Computed values

compound, space group, case, theory, remark, Fermi-contact hyperfine coupling a for silicon-29 [MHz], anisotropic part b of the silicon-29 hyperfine interaction (where A∥ = a + 2b) [MHz]
quartz (silica), P3_221, "magnesium–gallium defect pair (Mg_{Si}–Ga_{Si}), charge 0, spin 1/2, about C1 symmetry, nucleus: Si with 4 O at 1.58 to 1.72 Å, 2.42 Å from the atom with the most spin", r2SCAN on HSE06 geometries, the isotropic part lacks core polarization, 15.0, -0.59
sinoite (disilicon dinitride oxide), -, "manganese dopant on a silicon site (Mn_{Si}), charge -2, spin 5/2, about C1 symmetry, nucleus: Si with 1 O at 1.64 Å and 3 N at 1.64 to 1.75 Å, 3.0 Å from the atom with the most spin", DD-PBE0 on HSE06 geometries, the isotropic part lacks core polarization, -3.47, -0.54
zincblende silicon carbide, -, "nitrogen–boron defect pair (N_{C}–B_{C}), 3C polytype, charge +1, spin 1/2, about Cs symmetry, nucleus: Si with 3 C at 1.87 to 1.90 Å and 1 B at 1.98 Å, 1.98 Å from the atom with the most spin, mean of 2 alike", PBEsol on HSE06 geometries, the isotropic part lacks core polarization, -18.1, -11.7
diamond cubic Si, Fd-3m, "Se on Si's site next to Se on Si's site, charge +1, spin 1/2, about D3d symmetry, nucleus: Si with 3 Si at 2.32 to 2.35 Å and 1 Se at 2.40 Å, with the most spin, mean of 6 alike", PBEsol on HSE06 geometries, probably depends on the cell's size; sensitive to the k-mesh; the isotropic part lacks core polarization, -10.7, -4.87
beta-silicon nitride, P6_3/m, "titanium–aluminum defect pair (Ti_{Si}–Al_{Si}), charge 0, spin 1/2, about C1 symmetry, nucleus: Si with 4 N at 1.72 to 1.77 Å, 1.77 Å from the atom with the most spin, the lower in isotropic coupling's size of 2 such", PBEsol on HSE06 geometries, the isotropic part lacks core polarization, 15.2, 0.23
zincblende Si0.5Ge0.5, F-43m, "nickel dopant on a silicon site (Ni_{Si}), an ordered alloy, charge +1, spin 1/2, about C3v symmetry, nucleus: Si with 4 Ge at 2.40 Å, 7.84 Å from the atom with the most spin, mean of 3 alike", DD-PBE0 on HSE06 geometries, sensitive to the k-mesh; the isotropic part lacks core polarization, -4.25, -1.38
monoclinic HfO2, P21/c, "Si on Hf's site next to Si on Hf's site, charge +1, spin 1/2, about C1 symmetry, nucleus: Si with 5 O at 1.70 to 1.89 Å, part of the defect, 1.75 Å from the atom with the most spin", HSE, the isotropic part lacks core polarization, 18.2, -0.62
HfSiO4, I41/amd, "B on Si's site next to Si on Hf's site, charge 0, spin 1/2, about C1 symmetry, nucleus: Si with 5 O at 1.68 to 1.86 Å, part of the defect, 1.68 Å from the atom with the most spin", HSE, "a lower, rearranged state exists; the isotropic part lacks core polarization", 39.8, 0.98
cubic BN (boron nitride), F-43m, "vacancy–silicon defect pair (V_{B}–Si_{B}), charge -1, spin 1/2, about Cs symmetry, nucleus: Si with 4 N at 1.62 to 1.74 Å, part of the defect, 3.97 Å from the atom with the most spin", HSE, the isotropic part lacks core polarization, -0.92, -0.58